First-principles data

triclinic Cs₆Pb₅InBr₁₈ (space group P1), (011) facet by r²SCAN+rVV10 -> surface formation energy 0.20 J/m2
Zr5CN4 (space group I4/m) by r2SCAN -> E_f -1.79 eV atom⁻¹
tetragonal Li₄RhH₄F (space group I4/m) by r²SCAN+rVV10 -> ρ_calc 2.55 g/cm3, E_hull (compound itself excluded from the hull) 183 meV per atom, cohesive energy per atom 3.09 eV atom⁻¹
monoclinic Ta₃W₅Mo₄ (space group C2/m) by PBEsol -> ρ_calc 15.98 g/cm3, E_hull (compound itself excluded from the hull) 8 meV per atom, electronic DOS g(EF) 0.40 per eV per atom
tetragonal SnGe₂₅Si₁₄ (space group P-4), (211) facet by r2SCAN (remark: may be polar) -> surface formation energy 1.34 J/m2
tetragonal LiMg₂BeGa₃Te₈ (space group P-4) by r2SCAN -> incompressibility 34 GPa
orthorhombic Zn₅In₄As₄Te₅ (space group Imm2) by G₀W₀@r²SCAN (with r²SCAN's spin-orbit coupling added) -> theoretical G0W0+SOC direct band gap 1.06 eV
rhombohedral Mn₃Ir₇Si₆ (space group R-3m) by r2SCAN -> ρ_calc 11.65 g/cm3, E_hull (compound itself excluded from the hull) 214 meV per atom, cohesive energy per atom 5.97 eV atom⁻¹, electronic DOS g(EF) 0.53 per eV per atom
orthorhombic Mg₃V₂O₈ (space group Cmce) by GW (G₀W₀@r²SCAN) -> theoretical band gap 5.87 eV [measured: optical gap = 3.85 eV (fundamental absorption boundary, optical absorption)]
rhombohedral Ge₂Te₃ (space group R-3m) by r²SCAN+D4 -> theoretical band gap 0.00 eV
trigonal Sc₃Hf₂B₄N₃ (space group P3m1) by r2SCAN -> incompressibility 230 GPa
monoclinic RbBa₂PO₃NF (space group P2₁/c) by r2SCAN -> incompressibility 66 GPa
cubic Mg₃Ga₁₀Sn₃P₁₆ (space group P-43n) by HSE06 -> theoretical band gap 2.17 eV
BeGa2O4 (space group R-3) by HSE06 -> theoretical band gap 5.00 eV
tetragonal Ba₄NiFeMo₂O₁₂ (space group P4/mmm) by r2SCAN -> incompressibility 147 GPa
monoclinic MgZnP₂Se₆ (space group P2₁) by r²SCAN+rVV10 -> ρ_calc 4.43 g/cm3, E_hull (compound itself excluded from the hull) 2 meV per atom, cohesive energy per atom 3.23 eV atom⁻¹
orthorhombic Pb₂HfO₄ (space group Aea2) by r2SCAN -> theoretical band gap 2.66 eV
triclinic Ca₁₅Ti₁₅Tc₂O₄₈ (space group P1) by r2SCAN (remark: the magnetic order is undecided) -> maximum on-site magnetic moment 3.29 μB, spontaneous magnetization 0.03 T, magnetic energy difference ΔE = E_other − EFM (lowest-energy other order) -4 meV per magnetic atom
La2BeGeO6 (space group R-3), (0001) surface by r2SCAN -> ionisation energy 4.80 eV
tetragonal Li₄Ca₂Cu₆As₄S₁₃ (space group I-42m), Ni replacing Cu (Ni_Cu) by the study of a defect (r²SCAN, along one configuration coordinate) -> acceptor-related photoluminescence bandwidth (room temperature) 0.36 eV, defect electron-phonon coupling strength (Huang-Rhys S) 19.0
triclinic Y₇TiGeW₇O₃₂ (space group P1) by r²SCAN+U -> mean atomic volume 12.4 Å³ per atom
Nd2SmPa3O12 (space group Imma) by r2SCAN -> mean atomic volume 13.5 Å³ per atom
trigonal CsPt₂Sn₃ (space group P-3m1) by r2SCAN -> magnetic moment per atom 0.00 μ_B/atom
monoclinic Ba₂VSe₄ (space group P2₁/m), (10-1) facet, slab: large by the study of adsorption in HSE06 (starting from r²SCAN+rVV10's structures) -> HSE06 adsorption energy of H 0.26 eV